monoclinic Ga2O3, (C_O–Fe_Ga) defect complex, charge +1, spin 2, on the Ga site with 6 O at a mean 2.00 Å and the O site with 3 Ga at a mean 1.87 Å, about Cs symmetry, nucleus: Fe with 5 O at 1.93 to 2.10 Å and 1 C at 2.09 Å, part of the defect and with the most spin / r²SCAN on HSE06 geometries (remark: transition-metal guests' couplings missed their lab check; may be spin-contaminated; the orbital term is left out, and may be large) / isotropic component of the ⁵⁷Fe A tensor: -20.4 MHz / anisotropic ⁵⁷Fe hyperfine coupling constant b (A∥ = a + 2b): -2.97 MHz
In-Ga-Zn oxide (amorphous, 3:1:1 metal atomic ratio), In atom (bonded to 6 O at 2.12 to 2.34 Å), defect-free, melt-quenched sample 5 / HSE06 on r²SCAN geometries (remark: such values missed their lab check, which had only other elements; a learned potential made the glass) / ¹¹⁵In quadrupole coupling C_Q (eQV_zz/h): -115 MHz
amorphous InGaZnO4 (cooled at 3 K/ps), Ga atom (neighbours O at 1.78, 1.83, 1.85 and 1.95 Å; nearest metal Ga at 3.00 Å; 3.45 Å from the defect) at interstitial H (charge +1; as a hydroxyl; nearest metals In at 2.6 Å, In at 2.6 Å, In at 2.6 Å, Zn at 2.7 Å and Zn at 3.0 Å) / HSE06 on r²SCAN geometries (remark: such values missed their lab check; a learned potential made the glass; the sign means little, as η is near 1) / gallium-71 quadrupolar coupling C_Q: -31.4 MHz / ηQ: 0.92
reaction NiCp(NO)* → Ni(cyclo[CCHCHCHCH])(NO)* + H* on Si-terminated NiSi2(111) precovered with 7.8 Cl per nm², surface cell area 1.15 nm² / rev-vdW-DF2 (remark: the surface itself rearranges; the layer rearranges into a higher form than its reference, and a lower one may exist) / carbon-hydrogen distance in the activated complex (bond being broken): 1.34 Å / ν_imag of the transition state (magnitude, slab frozen): 753 cm^-1 / q_Bader(ads) at the TS: -0.26 e / ZPE correction to the forward barrier: -0.16 eV